Simulation summary

Crystal & Case & Method & Remark & Result \\
\hline
C$_2$H$_6$ adsorbate on dimerized Si$_{0.5}$Ge$_{0.5}$(100), 2×1 reconstruction, every dimer atom carrying exactly one Cl & adsorbed as the whole molecule, 0.82 per square nanometre & rev-vdW-DF2//r2SCAN+rVV10 & not checked against measurements; one random arrangement of the alloy & adsorption energy (negative if bound) -0.15 eV \\
TiN(111), with a full layer of O in the places of the next N, and H on one O in three, carrying the product of O-H* + RuCp2 → O-Ru(C5H5)* + CpH & reaction Ru(C5H5)* + H2 → RuH(C5H5)* + H* (with that H on an atom that held the fragment), 0.93 nm² surface unit cell, gas-phase pressure of 10 Pa & transition-state theory on r2SCAN+rVV10 & not checked against measurements & Arrhenius activation energy of the reaction from the adsorbed state (250 °C) 0.66 eV; log10 of the prefactor of the reaction from the adsorbed state in s⁻¹ (250 °C) 11.7; log10 of the rate constant of the reaction from the adsorbed state in s⁻¹ (250 °C) 5.3; log10 of the reverse rate constant in s⁻¹ (250 °C) 13.0; log10 of the forward rate per site in s⁻¹, ignoring the reverse reaction (250 °C) -2.6 \\